Calculated properties

## barium zirconium titanium oxide Ba₂ZrTiO₆ (P4/mmm), using the Sr₂ZrTiO₆ cell parameters
SevenNet-0 (machine-learned potential) results
wavenumber of the lowest-lying optical phonon at the Brillouin zone centre (negative if imaginary): -270.3 1/cm